Compound, System, Theory, Smallest-magnitude principal component of the carbon-13 HFC tensor [MHz], Principal ¹³C hyperfine coupling constant of intermediate magnitude [MHz], Principal ¹³C hyperfine coupling constant of largest magnitude [MHz], Core-polarization contribution to the ¹³C isotropic hyperfine coupling constant [MHz]
4H-SiC, "substitutional Ag impurity at the Si site (Ag(Si)), 4H polytype, charge -2, spin 1/2, on the hexagonal site of Si, about C1 symmetry, nucleus: C with 4 Si at 1.87 to 1.90 Å, 6.35 Å from the atom with the most spin", HSE06, 6.29, 6.35, 22.3, -5.91
diamond (C), "substitutional Mo impurity (Mo(C)), charge +1, spin 1/2, about C2v symmetry, nucleus: C with 4 C at 1.50 to 1.56 Å, 2.57 Å from the atom with the most spin, mean of 4 alike", HSE06, 25.8, 26.0, 33.3, -1.53
AlN, "substitutional C impurity at the N site paired with a substitutional C impurity at the N site (C(N)–C(N)), charge -1, spin 1/2, about Cs symmetry, nucleus: C with 4 Al at 1.91 to 1.97 Å, part of the defect and with the most spin", HSE06, 0.05, 0.68, 110, -41.5